At the GGA-PBEsol level, random vacancies on the Co sublattice of CoSi (space group P2<sub>1</sub>3) (6% of Co sites, equivalent to 3.1 per 100 total lattice sites) shows a root-mean-square displacement of the atoms from their lattice sites of 0.04 Å and a largest principal strain against the perfect crystal at equal volume (in any cell, uncertain by up to 2 points) of 0.1 %.
At the r2SCAN+rVV10 level, the etch step (*O)3Zr(OH) + HCl(g) → (*O)3ZrCl + H2O(g) (HCl replacing OH; Zr in place of the reacting Si atom) on SiO<sub>2</sub>(101) surface in the α-cristobalite phase with a silanol number of 4.9 OH/nm² (single silanols) (computational cell spanning 1.63 nm² in the surface plane) shows a length of the new Zr-Cl bond in the product of 2.38 Å.
According to rev-vdW-DF2//r2SCAN+rVV10, the etch step (*Si)2(*SiCl)SiCl + HCl(g) → (*Si)2SiCl2 + *SiHCl (HCl breaking the Si-Si dimer bond) on Si(100) 2×1 with both atoms of every dimer bearing one Cl (simulation cell with a 1.18 nm² cross-section parallel to the surface) (remark: not checked against measurements) has an adsorption energy before reaction (negative if bound) of -0.14 eV and a reaction energy (from the separated reactants to the product) of -0.04 eV.
According to rev-vdW-DF2, an ordered monolayer of the thiol C11H24OS (R-SH → RS* + ½ H2, R = 11-hydroxyundecyl) on bare Cu(111) substrate (molecular coverage 3.64 nm⁻², 1 per periodic cell) (remark: not checked against measurements) has a work function of the uncoated surface of 5.07 eV.
According to DD-r2SCAN + one-dimensional multiphonon theory with HSE06 coupling, Co on Ga's site in InGaZnO4 (space group P2/m) (with its cations ordered, net spin 3 μB at charge +1 and 4 μB at charge 0) (remark: the spin is unsure; from an extrapolated curve; other routes probably dominate; such values missed their lab check badly, and real capture can be far faster) has a direct multiphonon capture cross-section at 300 K (hole capture at charge 0) of 8.3e-17 cm².
At the ωB97M-V//ωB97X-D3(BJ) level, the gas-phase dissociative electron attachment e⁻ + RhF2Cl → RhF2 + Cl⁻ (remark: not checked against measurements) shows a thermochemical threshold energy at 0 K of -1.74 eV.
According to r²SCAN, polar orthorhombic ZrO<sub>2</sub> (space group 29) with cation-site La at 6.25% and compensating O vacancies on 1.56% of the O sublattice (zero stress, single Zr<sub>30</sub>La<sub>2</sub>O<sub>63</sub> SQS, homogeneous polarization switching via Pbcm, O ions crossing the cation planes) (remark: not checked against measurements) has a switching barrier of 134.5 meV per formula unit, an energy of the reversed state relative to the start, with the dopants left in place of 5.5 meV per formula unit and a spontaneous polarization (half the charge switched along c) of 66.8 μC/cm².
At the PBE0-D3(BJ)//ωB97X-D3(BJ) level, the gas-phase dissociative electron attachment e⁻ + ZrCl2(OMe)2 → ZrCl(OMe)2⁻ + Cl (remark: not checked against measurements) shows a thermochemical threshold energy at 0 K of 4.58 eV.
According to ωB97M-V//ωB97X-D3(BJ), gaseous SiCl(py) (name: chloro(pyridine)silicon) (remark: not checked against measurements; spin-contaminated) has an adiabatic electron affinity of 0.84 eV.
At the r²SCAN level, GaN:Mg (P6₃mc) with [Mg] = 9.2×10²⁰ cm⁻³ (2.08% of Ga sites) (neutral dopants arranged periodically, cell fixed to the undoped r2SCAN cell) (remark: not checked against measurements) shows a mean linear lattice strain if the cell were freed of 0.076 %, a lattice strain along c if the cell were freed of 0.073 %, a lattice strain perpendicular to c if the cell were freed of 0.077 %, a linear lattice strain per dopant density of 0.83 Å³ and a calculated change in the band gap from the dopants' lattice strain alone of -0.015 eV.
At the transition-state theory on r2SCAN+rVV10 level, the etch step *Ga + *OH + HBr(g) → *Ga-Br + H2O(g) (HBr turning OH into H2O) on GaAs(110), with one OH on each top Ga and one H on each top As (simulation cell with a 1.35 nm² cross-section parallel to the surface) (remark: not checked against measurements; a higher saddle may lie on the way; the saddle covers only a later part of the step; the surface is metastable, as it has a lower form) shows a log10 of the rate constant of crossing the barrier in s⁻¹ (from the start of the path, 25 °C) of 10.6, a log10 of the rate constant of crossing the barrier in s⁻¹ (from the start of the path, 250 °C) of 11.3 and a log10 of the rate constant of crossing the barrier in s⁻¹ (from the start of the path, 600 °C) of 11.6.
At the r2SCAN+rVV10 level, Cu_5 on single-layer MoS<sub>2</sub> (no reaction with the surface) (remark: this method missed its lab check) shows an energy of the heaped or upright form less the flat-lying form of -0.02 eV.
At the ωB97M-V//ωB97X-D3(BJ) level, the gas-phase dissociation GeH(OMe)2 → Ge(OMe)2 + H (remark: not checked against measurements) shows a bond dissociation energy at 0 K of 1.02 eV.
At the ωB97X-D3(BJ) level, gaseous HfCl3(NEtMe)⁺ (doublet, cation of: trichloro(ethylmethylamido)hafnium) shows a Hirshfeld charge on the Hf atom of 0.75 e, a Hirshfeld charge on each Cl atom of -0.10 e, a Hirshfeld charge on the ethylmethylamido ligand of 0.54 e, a Hirshfeld spin population on the Hf atom of 0.04, a Hirshfeld spin population on each Cl atom of 0.01 and a Hirshfeld spin population on the ethylmethylamido ligand of 0.94.
At the GGA-PBEsol level, the Si vacancy on Si/Zr-terminated CrB-type ZrSi(001) (ideal cut) (remark: the same calculation in r2SCAN missed its lab check on pure metals' adatoms; may depend on the cell's size; this ideal face wouldn't be stable in equilibrium) shows a migration barrier (along [100]) of 1.29 eV, an activation energy of diffusion, formation plus migration (along [100], stoichiometric crystal at 300 °C) of 3.01 eV, a migration barrier (across [100]) of 2.96 eV and an activation energy of diffusion, formation plus migration (across [100], stoichiometric crystal at 300 °C) of 4.67 eV.
According to rev-vdW-DF2, NHNH* dissociation to 2 NH* on Ni(111) (remark: this method missed its lab check) has an activation barrier from the adsorbed reactant of 0.46 eV and an energy of the transition state relative to the gas-phase reactant of -1.49 eV.
At the HSE level, an Al vacancy in theta-Al<sub>2</sub>O<sub>3</sub> (space group C2/m) (charge -2, spin 1/2, on the Al site with 4 O at a mean 1.77 Å, about Cs symmetry, nucleus: Al with 4 O at 1.75 to 1.77 Å, 4.31 Å from the atom with the most spin, mean of 2 alike) shows a net spin on the atom (in its Voronoi cell) of 0.001 electrons.
At the ωB97M-V//ωB97X-D3(BJ) level, gaseous NbF4(NHMe) (name: tetrafluoro(methylamido)niobium) (remark: not checked against measurements) shows a vertical ionization energy of 10.38 eV, a vertical electron affinity of 1.05 eV, an adiabatic electron affinity of 1.68 eV and an anion vertical detachment energy of 2.22 eV.
According to r2SCAN+rVV10, one Ag atom adsorbed on the Ta-terminated side of a clean θ-TaN(0001) slab (remark: this method missed its lab check on metal adatoms; the program warned about an electronic state; the slab's magnetism may be an artefact) has an adsorption energy from the free atom (negative if bound) of -3.477 eV.
According to harmonic transition-state theory on RPBE//rev-vdW-DF2, Rh(CO)* decomposition to Rh* + CO* on Rh(111) in the presence of 7.9 preadsorbed O per nm² (1.01 nm² of surface per periodic cell) (remark: the layer rearranges into a higher form than its reference, and a lower one may exist; the search may have missed a lower arrangement of the layer) has a log10 of the forward rate constant in s⁻¹ (200 °C) of 3.1, a log10 of the forward rate constant in s⁻¹ (300 °C) of 4.8, a log10 of the forward rate constant in s⁻¹ (400 °C) of 6.0 and a log10 of the backward rate constant in s⁻¹ (300 °C, per site at unit coverages) of 5.9.
At the a collision-limit estimate on PBE0-D3(BJ) with Lindemann falloff level, the gas-phase reaction SiH3OCH(CH2N(CH3)2)(CH3) → SiH3OCH(CH2NCH3)(CH3) + CH3 (remark: not checked against measurements) shows a log10 of an upper bound on the rate constant in s⁻¹ (300 °C, in 100 Pa of N2) of -9.1.
At the GGA-PBEsol level, Ca and Ta co-doped wurtzite GaN (33.3% and 16.7% of cation sites, respectively) (0 GPa, Ga<sub>24</sub>Ca<sub>16</sub>Ta<sub>8</sub>N<sub>48</sub> quasirandom supercell, single configuration, one polar domain) (remark: not checked against measurements) shows a piezoelectric constant e31 of -0.31 C/m², a piezoelectric constant e15 of -0.29 C/m² and a piezoelectric constant e31,f of a clamped film of -1.14 C/m².
According to harmonic transition-state theory on r2SCAN+rVV10//rev-vdW-DF2, the process Mo(NH<sub>3</sub>)F(a) → Mo(NH<sub>2</sub>)(HF)(a) on a β-Mo<sub>2</sub>N(001) slab terminated by Mo/N (remark: the same calculation in rev-vdW-DF2 missed its lab check on barriers; probably too high; no saddle, and the path may rise further) has a log10 of the forward rate constant in s⁻¹ (200 °C) of -5.2, a log10 of the forward rate constant in s⁻¹ (300 °C) of -1.7, a log10 of the forward rate constant in s⁻¹ (400 °C) of 0.7 and a log10 of the backward rate constant in s⁻¹ (300 °C) of 7.5.
At the a mean-field microkinetic model on r2SCAN+rVV10//rev-vdW-DF2 (worse than guessing on published processes) level, Mo(110) surface under thermal ALD of Mo with Mo(C<sub>6</sub>H<sub>6</sub>)<sub>2</sub>, NH<sub>3</sub> and H<sub>2</sub> supplied in turn (doses: 10 Pa for 2 s then 100 Pa for 10 s then 100 Pa for 10 s, with 5 s purges) (remark: this model missed its lab check; the model has no sink for the precursor's carbon, so any that stays limits growth; no growth of Mo, with solid MoC favoured; that may be false, as this functional puts deposition too far uphill; not yet steady; a gap in growth may be false, as a full layer can jam in the model) shows a net Mo growth per cycle (300 °C) of 0.083 atoms/nm².
At the transition-state theory on HSE06-D3(BJ)//r2SCAN+rVV10 level, the reaction PH3(g) → PH2* + H* (dissociative adsorption) at the two atoms of one dimer (bare Si and bare Si) on clean Si(001)-2×1, with one Ga atom in the nearest like top site that isn't bonded to the site (2.36 nm² cell) (remark: r2SCAN+rVV10 missed its lab check on barriers; the adsorbed state is at another site) shows a log10 of the rate constant of crossing the barrier in s⁻¹ (from the adsorbed state, 400 °C) of 6.4, a log10 of the rate constant of crossing the barrier in s⁻¹ (from the adsorbed state, 600 °C) of 7.8, a log10 of the rate constant of crossing the barrier in s⁻¹ (from the adsorbed state, 800 °C) of 8.7 and a log10 of the rate constant of crossing the barrier in s⁻¹ (from the adsorbed state, 1000 °C) of 9.3.
According to TASK on r2SCAN geometries, Si<sub>3</sub>Ge (P-4m2) at a substitutional Al doping level of 1.5×10²¹/cm³ (12.5% of Ge positions) (ordered alloy phase, periodic dopants in the neutral charge state, undoped r2SCAN lattice vectors, spin-orbit effects omitted) (remark: the same calculation in HSE06 missed its lab check) has an optical effective mass along c (undoped host with as many holes in rigid bands) of 0.344 m_e and an optical effective mass perpendicular to c (undoped host with as many holes in rigid bands) of 0.343 m_e.
According to r2SCAN ΔSCF, In incorporated on the Zn sublattice adjacent to an O vacancy in wurtzite ZnO (charge +1, atom: In with 3 O at 2.13 to 2.15 Å, part of the defect) (remark: such values missed their lab check, which had only other elements) has a core-level In 3d binding-energy shift (relative to In on Zn's site at charge +1) of -0.34 eV, an initial-state part of the In 3d shift (relative to In on Zn's site at charge +1) of 0.11 eV and a final-state (screening) part of the In 3d shift (relative to In on Zn's site at charge +1) of -0.45 eV.
At the ωB97M-V//ωB97X-D3(BJ) level, gaseous IrCp(PMe3)⁻ (anion of: (cyclopentadienyl)(trimethylphosphine)iridium) shows a ground-state spin multiplicity of 2.
At the r2SCAN+rVV10 level, a tetragonal P4mm PbTiO<sub>3</sub>(001) ferroelectric capacitor with Ir(001) electrodes under short-circuit boundary conditions (17 cation planes thick, ending in PbO, fcc Ir strained to fit the film, abrupt single-domain model, at the interface that the polarization points away from) (remark: not checked against measurements) shows an areal density of contacts from the film's O to the electrode's Ir of 6.6 per nm², a shortest length of contacts from the film's O to the electrode's Ir of 1.96 Å, a mean length of contacts from the film's O to the electrode's Ir of 1.96 Å, an areal density of contacts from the film's Pb to the electrode's Ir of 6.6 per nm², a shortest length of contacts from the film's Pb to the electrode's Ir of 2.73 Å and a mean length of contacts from the film's Pb to the electrode's Ir of 2.73 Å.
According to r2SCAN+rVV10, a single Ga adatom on suspended graphene with a six-atom vacancy formed by removing one hexagonal ring (in its adsorbed configuration) has a Bader charge of Ga of 1.07 e, a Hirshfeld moment of Ga of 0.07 μB, a net spin moment of 1 μB and a shortest Ga-C distance of 1.89 Å.
At the DLPNO-CCSD(T)/CBS//B3LYP-D4 plus ωB97M-V/SMD solvation level, the aqueous cleavage of the Si-Si bond of Si(OH)3-SiH3 (a cluster model of silicon) by F⁻ (2 further explicit waters, etchant at 1 mol/L, associative path) (remark: this method missed its lab check; B3LYP-D4 and ωB97M-V disagree, so the saddle may be misplaced) shows a Gibbs energy barrier at 25 °C (largest rise from the reactants or any minimum reached first) of 40.7 kJ/mol and a log10 of the Eyring rate per bond in s⁻¹ (25 °C, 1 mol/L of etchant) of 5.7.
At the r2SCAN+rVV10 level, the reaction SiCl4(g) → SiCl3* + Cl* (dissociative adsorption) at the two atoms of one dimer (bare Ge and bare Ge) on Ge(001)-(2×1) with all other surface sites capped by H (cell cross-section 2.56 nm² parallel to the surface) shows a Si-Ge distance at the transition state (a bond that the reaction forms) of 2.79 Å, a Cl-Ge distance at the transition state (a bond that the reaction forms) of 3.72 Å, a Si-Cl distance at the transition state (a bond that the reaction breaks) of 2.08 Å and a lower bound on the transition state's imaginary frequency of 50 cm-1.